First-principles data

## Bi6ZnO8(SO4)2 [C2, #5]
r²SCAN results
electron effective mass perpendicular to the ab plane: 0.45 m_0
b-axis electron effective mass: 0.47 m_0
electron effective mass along the a axis: 6.3 m_0

## Tl2LaNpS4 [P2/m]
r2SCAN+rVV10 results
conduction-band effective mass along the [101] axis: 2.0 m_0
b-axis electron effective mass: 2.3 m_0
me* (4° from [10−1]): 5.8 m_0

## C15H13ClN2O2 [P-1]
r2SCAN+rVV10 results
me* (5° from [111]): 2.6 m_0
me* (10° from [1−11]): 20 m_0
effective electron mass at 21° to the a direction: 48 m_0

## C13H14N4O3S [P-1]
r2SCAN+rVV10 results
electron effective mass at 4° from the b axis: 1.4 m_0
electron effective mass me* at 4° from the (001) normal: 14 m_0
me* (5° from a*): 22 m_0

## Rb2AgPS4 [P-1]
r2SCAN+rVV10 results
electron effective mass at 3° from the b axis: 0.49 m_0
me* (25° from [10−1]): 1.8 m_0
me* (20° from [101]): 2.9 m_0

## KOsBr6 [R-3m, #166]
r2SCAN+rVV10 results
ab-plane effective electron mass: 3.9 m_0
me*[001]: 4.7 m_0

## Cs5BiO [Immm, #71]
r2SCAN+rVV10 results
b-axis electron effective mass: 0.21 m_0
me*[001]: 0.22 m_0
electron effective mass along the a axis: 0.23 m_0

## Ba3P3O10Cl [Pca21, #29]
r²SCAN results
electron effective mass along the a axis: 0.48 m_0
me*[001]: 0.51 m_0
b-axis electron effective mass: 0.53 m_0

## C14H13Ag2NO5P2 [P-1, #2]
r2SCAN+rVV10 results
electron effective mass along the a axis: 1.0 m_0
electron effective mass at 7° from the b axis: 18 m_0
electron effective mass me* at 5° from the (001) normal: 44 m_0

## CuFeAu2O6 [C2/c, #15]
r2SCAN+U results
electron m* at 3° relative to the c axis: 1.9 m_0
b-axis electron effective mass: 7.7 m_0
me* (3° from a*): 8.6 m_0

## (NH4)2Se2 [Amm2, #38]
r2SCAN+rVV10 results
electron effective mass along the a axis: 0.11 m_0
me*[001]: 1.9 m_0
b-axis electron effective mass: 2.0 m_0

## RbLuCdSe3 [Cmcm, #63]
r2SCAN+rVV10 results
electron effective mass along the a axis: 0.26 m_0
me*[001]: 0.26 m_0
b-axis electron effective mass: 0.34 m_0

## Ba6Bi2SbP [P21/c]
r2SCAN+rVV10 results
effective electron mass at 19° to the a direction: 0.22 m_0
b-axis electron effective mass: 0.23 m_0
electron effective mass me* at 19° from the (001) normal: 0.26 m_0

## Cs3CaCd2Br9 [P-3m1]
r2SCAN+rVV10 results
ab-plane effective electron mass: 0.27 m_0
me*[001]: 0.36 m_0

## Ca2GeB2O7 [P-421m]
r²SCAN results
ab-plane effective electron mass: 0.50 m_0
me*[001]: 0.97 m_0

## Y2HfS5 [Pnma, #62]
r²SCAN results
b-axis electron effective mass: 0.51 m_0
me*[001]: 0.84 m_0
electron effective mass along the a axis: 1.1 m_0

## CrTaO4 [C2/m]
r2SCAN+U results
b-axis electron effective mass: 0.57 m_0
electron effective mass along the a axis: 2.2 m_0

## La3PuO8 [Cmcm, #63]
r²SCAN results
electron effective mass along the a axis: 13 m_0
me*[001]: 23 m_0

## CsBiHgCl6 [P312]
r2SCAN+rVV10 results
ab-plane effective electron mass: 1.3 m_0
me*[001]: 1.3 m_0

## Cs2CdBr2Cl2 [I4/mmm, #139]
r2SCAN+rVV10 results
ab-plane effective electron mass: 0.43 m_0
me*[001]: 0.64 m_0

## KTmGeCl6 [P312, #149]
r2SCAN+rVV10 results
ab-plane effective electron mass: 1.5 m_0
me*[001]: 1.3 m_0

## C24H10Cr2F4O10P2 [P-1, #2]
r2SCAN+rVV10 results
me* (5° from a*): 4.5 m_0
me* (8° from [011]): 12 m_0
me* (15° from [01−1]): 28 m_0

## LiAgHfSe3 [P21/m]
r²SCAN results
b-axis electron effective mass: 0.42 m_0
electron effective mass along the a axis: 2.5 m_0

## MgAl2Se4 [P-42m, #111]
r2SCAN+rVV10 results
ab-plane effective electron mass: 0.29 m_0
me*[001]: 0.25 m_0